First-principles data

Sc4Ga3N7 (space group R3m) by PBEsol => calculated minimum vertical band gap 1.189 eV